DFT results

- rhombohedral ordered AlP0.6As0.4 [R3m]: DFT-PBE electron effective mass 0.33 m_e
- monoclinic ordered W0.25Mo0.75S1.5Se0.5 [Cm], under 6 GPa pressure: DFT-PBE (remark: doubtful) electron effective mass 0.50 m_e
- Ga2ScN3 [P63mc]: DFT (r2SCAN) electron effective mass 0.22 m_e
- orthorhombic Na5LiS6 (sodium lithium sulfide) [Amm2], -2.25% biaxial strain in (001), no Poisson relaxation: DFT (r2SCAN) electron effective mass 0.35 m_e